Calculated properties

Calculations on an individual Si atom on the (100) surface of Au with r²SCAN+rVV10 yield a shortest distance to an Au atom at the transition state of the lowest-barrier hop of 2.30 Å, a saddle-point height over the outermost atom of the clean surface, lowest-energy hopping path of 1.67 Å, a net atomic charge from Bader analysis at the saddle of the easiest hop of 1.06 e and an abs(μ_spin) on the adatom (Hirshfeld, easiest-hop saddle) of 0.00 μB.